Simulation summary

Formula & Symmetry & Theory & Remark & Highest Γ-point phonon frequency [1/cm] \\
\hline
NbTa$_{2}$W$_{5}$ & Pm, monoclinic & MACE-MPA-0 (machine-learned potential) & without LO-TO splitting & 231 \\